Simulation summary

C22H12N4 [P-1], S substituting for N, on the 2i (0.39, 0.5, 0.82) site; r²SCAN+rVV10 with HSE06 band edges (remark: further charges may be stable); number of singly occupied orbitals in the 0 charge state 1
CdZnSe2 [I-42d], Zn vacancy; r²SCAN+rVV10 with HSE06 band edges (remark: further charges may be stable); number of singly occupied orbitals in the +2 charge state 0.00; number of singly occupied orbitals in the -1 charge state 1; number of singly occupied orbitals in the -2 charge state 0.00
strontium indium sulfide (SrIn2S4) [Fddd], Sr on the In site, 32h site at (0.09, 0, 0.95); r²SCAN+rVV10 with HSE06 band edges (remark: further charges may be stable); number of singly occupied orbitals in the +3 charge state 0.00; number of singly occupied orbitals in the +2 charge state 1; number of singly occupied orbitals in the +1 charge state 0.00; number of singly occupied orbitals in the 0 charge state 1; number of singly occupied orbitals in the -1 charge state 0.00
InCuGeSe4 [I-4], Cu on the In site; r²SCAN+rVV10 with HSE06 band edges (remark: further charges may be stable); number of singly occupied orbitals in the 0 charge state 2; number of singly occupied orbitals in the -1 charge state 1; number of singly occupied orbitals in the -2 charge state 0.00
BeZnGe2N4 [I-4], vacancy on the Zn sublattice; r²SCAN with HSE06 band edges; number of singly occupied orbitals in the -1 charge state 1; number of singly occupied orbitals in the -2 charge state 0.00
Mg4Te3S [Pmn21], Al substituting for Mg, at (0, 0.83, 0.45), Wyckoff 2a; r²SCAN+rVV10 with HSE06 band edges; number of singly occupied orbitals in the +1 charge state 0.00; number of singly occupied orbitals in the 0 charge state 1; number of singly occupied orbitals in the -1 charge state 0.00
BeZn4S5 [I-4m2], vacancy on the Zn sublattice, 4e (0, 0, 0.2); r²SCAN with HSE06 band edges (remark: further charges may be stable); number of singly occupied orbitals in the +3 charge state 1; number of singly occupied orbitals in the +2 charge state 0.00; number of singly occupied orbitals in the -1 charge state 1; number of singly occupied orbitals in the -2 charge state 0.00
yttrium oxyfluoride (YOF) [P21/c], F interstitial; r²SCAN with HSE06 band edges (remark: further charges may be stable); number of singly occupied orbitals in the 0 charge state 1; number of singly occupied orbitals in the -1 charge state 0.00
RuSbS [P21/c], As on S's site; r²SCAN with HSE06 band edges; number of singly occupied orbitals in the 0 charge state 1; number of singly occupied orbitals in the -1 charge state 0.00
rutile SnO2 [P42/mnm], Sn vacancy; r²SCAN with HSE06 band edges; number of singly occupied orbitals in the -4 charge state 0.00
GaMg2PN4 [Pmn21], N interstitial; r²SCAN with HSE06 band edges; number of singly occupied orbitals in the +1 charge state 0.00; number of singly occupied orbitals in the 0 charge state 1; number of singly occupied orbitals in the -1 charge state 0.00
AuSeO3Cl [P-1], vacancy on the O sublattice, on the 2i (0.34, 0.65, 0.05) site; r²SCAN+rVV10 with HSE06 band edges (remark: further charges may be stable); number of singly occupied orbitals in the +2 charge state 0.00; number of singly occupied orbitals in the +1 charge state 1; number of singly occupied orbitals in the 0 charge state 0.00
In2Sr2O5 [C2/m], Mn substituting for In; r²SCAN with HSE06 band edges (remark: further charges may be stable); number of singly occupied orbitals in the +2 charge state 2; number of singly occupied orbitals in the +1 charge state 3; number of singly occupied orbitals in the 0 charge state 4
chalcopyrite AlInAs2 [I-42d], vacancy on the In sublattice; r²SCAN+rVV10 with HSE06 band edges (remark: further charges may be stable); number of singly occupied orbitals in the +1 charge state 0.00; number of singly occupied orbitals in the -2 charge state 1; number of singly occupied orbitals in the -3 charge state 0.00
GaSr2BaO4F [I4/mcm], vanadium substituting for Ga; r²SCAN with HSE06 band edges (remark: further charges may be stable); number of singly occupied orbitals in the +2 charge state 0.00; number of singly occupied orbitals in the +1 charge state 1; number of singly occupied orbitals in the 0 charge state 2; number of singly occupied orbitals in the -1 charge state 3
Al7InN8 [Cm], N on the Al site, 4b site (0.34, 0.25, 0.18); r²SCAN with HSE06 band edges (remark: further charges may be stable); number of singly occupied orbitals in the +2 charge state 0.00; number of singly occupied orbitals in the +1 charge state 1; number of singly occupied orbitals in the 0 charge state 0.00; number of singly occupied orbitals in the -1 charge state 1; number of singly occupied orbitals in the -2 charge state 0.00
MgGa4O7 [C2/c], Li on Mg's site; r²SCAN with HSE06 band edges (remark: further charges may be stable); number of singly occupied orbitals in the 0 charge state 1; number of singly occupied orbitals in the -1 charge state 0.00
YSeO3F [P21/m], Cr substituting for Y; r²SCAN with HSE06 band edges; number of singly occupied orbitals in the +2 charge state 1; number of singly occupied orbitals in the +1 charge state 2; number of singly occupied orbitals in the 0 charge state 3; number of singly occupied orbitals in the -1 charge state 4; number of singly occupied orbitals in the -2 charge state 5
Cd4SeS3 [Pmn21], Li substituting for Cd, at (0, 0.16, 0), Wyckoff 2a; r²SCAN+rVV10 with HSE06 band edges (remark: further charges may be stable); number of singly occupied orbitals in the 0 charge state 1; number of singly occupied orbitals in the -1 charge state 0.00
ZnMgS2 [P-4m2], Eu substituting for Zn; r²SCAN with HSE06 band edges; number of singly occupied orbitals in the +1 charge state 6; number of singly occupied orbitals in the 0 charge state 7
AlMg2AgSe4 [I-42m], N substituting for Se; r²SCAN+rVV10 with HSE06 band edges (remark: further charges may be stable); number of singly occupied orbitals in the 0 charge state 1; number of singly occupied orbitals in the -1 charge state 0.00
AgSnO5P [C2/c], Sb substituting for Sn; r²SCAN with HSE06 band edges; number of singly occupied orbitals in the +1 charge state 0.00; number of singly occupied orbitals in the 0 charge state 1; number of singly occupied orbitals in the -1 charge state 0.00
ReO3-type aluminum fluoride, vacancy on the F sublattice; r²SCAN with HSE06 band edges (remark: The perfect crystal gains by a distortion that a defect or a carrier set off in another calculation, so it is probably unstable at 0 K, and these numbers are for the undistorted form); number of singly occupied orbitals in the +1 charge state 0.00; number of singly occupied orbitals in the 0 charge state 1; number of singly occupied orbitals in the -1 charge state 0.00
Sr3P4 [Fdd2], S substituting for P, 16b site (0.09, 0.17, 0.99); r²SCAN+rVV10 with HSE06 band edges; number of singly occupied orbitals in the +1 charge state 0.00; number of singly occupied orbitals in the 0 charge state 1; number of singly occupied orbitals in the -1 charge state 0.00
orthorhombic silver gallium sulfide, S interstitial; r²SCAN with HSE06 band edges; number of singly occupied orbitals in the +2 charge state 0.00; number of singly occupied orbitals in the +1 charge state 1; number of singly occupied orbitals in the 0 charge state 0.00; number of singly occupied orbitals in the -2 charge state 0.00
La6WO12 [R-3], W vacancy; r²SCAN with HSE06 band edges; number of singly occupied orbitals in the -4 charge state 0.00; number of singly occupied orbitals in the -6 charge state 0.00
GaSc3O6 [R-3], Mg substituting for Sc; r²SCAN with HSE06 band edges (remark: further charges may be stable); number of singly occupied orbitals in the +2 charge state 1; number of singly occupied orbitals in the 0 charge state 1; number of singly occupied orbitals in the -1 charge state 0.00
Ca9CdO10 [C2/m], Li on Ca's site, site 2a at 0 0 0; r²SCAN with HSE06 band edges (remark: further charges may be stable); number of singly occupied orbitals in the 0 charge state 1; number of singly occupied orbitals in the -1 charge state 0.00
h-boron nitride, C substituting for N; r²SCAN+rVV10 with HSE06 band edges (remark: further charges may be stable; The perfect crystal gains by a distortion that a defect or a carrier set off in another calculation, so it is probably unstable at 0 K, and these numbers are for the undistorted form); number of singly occupied orbitals in the 0 charge state 1; number of singly occupied orbitals in the -1 charge state 0.00
Mg2SeS [R-3m], N substituting for S; r²SCAN with HSE06 band edges (remark: further charges may be stable); number of singly occupied orbitals in the 0 charge state 1; number of singly occupied orbitals in the -1 charge state 0.00
La3SbS6 [Cmc21], Sn substituting for Sb; r²SCAN+rVV10 with HSE06 band edges; number of singly occupied orbitals in the +1 charge state 0.00; number of singly occupied orbitals in the 0 charge state 1; number of singly occupied orbitals in the -1 charge state 0.00
olivine-type Mg2GeS4, Al substituting for Ge; r²SCAN with HSE06 band edges; number of singly occupied orbitals in the +1 charge state 0.00; number of singly occupied orbitals in the 0 charge state 1; number of singly occupied orbitals in the -1 charge state 0.00